- MnFe2Sn3 (Cmmm), (110) surface: r²SCAN work function Φ 4.3 eV
- tetragonal Be9Cu2Pt (P-4m2, No. 115), (112)-oriented surface: r²SCAN work function Φ 4.5 eV